Computed values

compound & case & functional & remark & adsorption energy before reaction (negative if bound) [eV] & reaction energy (from the separated reactants to the separated products) [eV] & reaction energy (from the separated reactants to the adsorbed products, before desorption) [eV] & desorption energy of the gaseous product [eV] \\
\hline
Si(001)-(2×1)-H surface with SB steps (unrebonded) & reaction Si3H8(g) + H* → SiH3* + Si2H6(g) (exchange with a surface group; the molecule's Si atom gives one of its own H atoms to the leaving group, and takes the surface's) at a surface Si atom at a step's edge, A = 4.73 nm² per surface cell & rev-vdW-DF2//r2SCAN+rVV10 & not checked against measurements & -0.37 & -0.09 & -0.37 & 0.28 \\
α-cristobalite SiO$_2$(101) with 4.9 single Si-OH groups per nm² & reaction O-Hf(OMe)3* + H2S → O-Hf(OMe)2(SH)* + MeOH (co-reactant's ligand exchange; following O-H* + Hf(OMe)4 → O-Hf(OMe)3* + MeOH; the grafted Hf is bonded to one O and one OH of the surface), A = 1.63 nm² per surface cell & ωB97M-V//r2SCAN+rVV10 & not checked against measurements & -0.45 & 0.29 & -0.59 & 0.88 \\